DFT results

Ti3VCrN5 (R3m, No. 160), -1% biaxial strain in the (0001) plane by DFT-PBEsol -> cell parameter a 2.924 Å, lattice parameter c 35.74 Å, crystal density 5.958 g/cm3, mean NN distance 2.058 Å, minimum distance from Ti to its nearest neighbors 2.075 Å, longest Ti bond length in the first coordination shell 2.091 Å